First-principles data

r2SCAN+rVV10 predicts that the AgHg2GaSe4(101) surface in I-4 (remark: perhaps lowered by a distortion) has a surface energy of 0.4 J/m2.

r2SCAN+rVV10 gives the (10-1) surface of Cu2ZnSnTeSe3 in Cm a surface energy of 0.5 J/m2.